Simulation summary

When the O hop at a thick Si(001)–SiO2 interface (model F, path Si²⁺-BH-Si⁴⁺, BH on the O site, across 24, θ(Si-O-Si) = 159°) is calculated with PET-MAD (a learned potential), the total-energy change for the migration step is -0.626 eV and the hopping barrier is 2.52 eV.

We ran PET-MAD (a learned potential) on O2 on Ag_ML/Pt(111) (θO = 1/4 ML) and found that its activation barrier for dissociation of O2 is 0.25 eV and its energy of dissociative adsorption of O2 is 0.251 eV.

We ran PET-MAD (a learned potential, unrelaxed) on wide sample 4 of the Si/amorphous Ti0.50Si0.50 interface with Se in place of Si at site 4 of layer 1 (surrounded by 3 Ti and 2 Si) and found that its E_seg relative to the bulk is -1.74 eV.

When a (10-11) grain boundary in Ru with C at interstitial site 3 and a vacancy at the expanded site, in a 2-fold supercell is calculated with r2SCAN, the average segregation energy per defect is -0.472 eV, the GB expansion eGB is 0.712 Å and the RA product is 0.6774 fΩ m².

When oxygen on a monolayer of Re on W(110) at -1.05% strain is calculated with the mean of r²SCAN and BEEF-vdW, the adsorption energy ΔE_O at θ = 1/4 ML is -3.37 eV, the differential O adsorption energy from 1/4 to 1/2 ML is -3.17 eV, the differential O adsorption energy from 1/2 to 1 ML is -2.61 eV, the change in surface work function upon adsorption of 1/4 ML is 0.21 eV, the O–surface stretching frequency at 1/4 ML is 515 cm⁻¹ and the energy of interchanging the first and second layers of the O-covered surface is -0.12 eV/atom.

We ran PET-MAD (a learned potential, unrelaxed) on Sn substituting for Si in plane 2 (site 1, 4 Si neighbors) at the a-Ti0.50Si0.50/Si interface, sample 14 and found that its E_seg relative to the bulk is 0.138 eV.

We ran PET-MAD (a learned potential, unrelaxed) on the B-doped a-Ti0.50Si0.50/Si contact (sample 17, dopant on Si site 10 in the film, coordination 6 Ti + 1 Si) and found that its E_seg relative to the bulk is -0.759 eV.

We ran LDA (SIESTA, on a learned potential's structure, single-ζ) on a vacancy-containing (21-30) GB in Ru (tight site vacant) and found that its RA product is 0.5774 fΩ m².

We ran PET-MAD (a learned potential) on the Si⁰–Si²⁺–O migration pathway for phosphorus at the interface of (001)-oriented silicon with SiO2 (model B, entry 10: Si–Si = 2.33 Å, Si–O–Si = 137°) and found that its total-energy change for the migration step is 0.178 eV and its hopping barrier is 0.915 eV.

When O/Pt(111) at -1.5% strain is calculated with the mean of r²SCAN and BEEF-vdW (remark: the structure didn't stay intact), the adsorption energy ΔE_O at θ = 1/4 ML is -0.906 eV, the differential O adsorption energy from 1/4 to 1/2 ML is -0.348 eV, the differential O adsorption energy from 1/2 to 1 ML is 0.927 eV, the change in surface work function upon adsorption of 1/4 ML is 0.11 eV, the O–surface stretching frequency at 1/4 ML is 478 cm⁻¹ and the energy of interchanging the first and second layers of the O-covered surface is 0.00 eV/atom.

We ran PET-MAD (a learned potential) on the Cu Σ13(134) GB with the atom at its compressed site removed (2× supercell) and found that its average segregation energy per defect is -1.09 eV, its GB energy is 0.938 J/m2 and its GB expansion eGB is 0.282 Å.

When the Cu Σ19(331) GB with S substituting for Cu at the compressed site is calculated with LDA (Quantum ESPRESSO, on a learned potential's structure, mesh ang: 32), the average segregation energy per defect is -0.511 eV and the GB energy is 0.415 J/m2.

When C migration along Si⁴⁺-O-Si⁴⁺ in amorphous SiO2 (model A, across site 31, Si-O-Si angle 142°) is calculated with PET-MAD (a learned potential), the formation energy referenced to the atom in crystalline Si is 4.52 eV and the total-energy change for the migration step is 0.0166 eV.

When a Σ7 twist (111) grain boundary in Rh with H in hole 1 and S in hole 3 and H for its roomy atom and P for its tight atom is calculated with PET-MAD (a learned potential, grain ang: 18, relaxed ang: 13), the average segregation energy per defect is -0.804 eV and the GB expansion eGB is 0.780 Å.

When Ge migrating along the Si⁰–Si³⁺–O path at the Si(001)/SiO2 interface (model A, entry 2, Si–Si distance 2.33 Å, Si–O–Si angle 124°) under +6.0% strain is calculated with PET-MAD (a learned potential), the total-energy change for the migration step is 1.67 eV and the hopping barrier is 1.88 eV.

When In for Si in plane 4 (site 2, with 4 Si as neighbours) at a contact of amorphous Ti0.50Si0.50 on Si, sample 3 is calculated with r²SCAN (VASP, relaxed, force limit: 0.01, spin orbit: False), the E_seg relative to the bulk is -0.789 eV, the shift in the Schottky barrier for electrons is 0.593 eV and the volume expansion caused by the dopant is 5.44 Å^3.